compound & space group & system & method & remark & largest paramagnetic-state d-shell local moment at long times [μB] & largest instantaneous d-electron local moment [μB] \\
\hline
BaV2F6 & P-31m & (10-11) surface, 14.3 Å film & PBEsol+DMFT & not the ground state & 2.970 & 3.004 \\
Mn$_2$Bi$_3$ & - & (0001) film, thickness ≈ 9 Å, Re substituted for the outermost Mn & PBEsol+DMFT & - & 3.192 & 3.393 \\